DFT results

crystal & symmetry & case & functional & Li-Zn bond distance at the defect in the 64-site cell with one k-point [Å] \\
\hline
diamond cubic Si & Fd-3m & Zn on Si's site next to interstitial Li, charge 0, nearly C3v symmetry & HSE06 at r2SCAN's lattice & 2.393 \\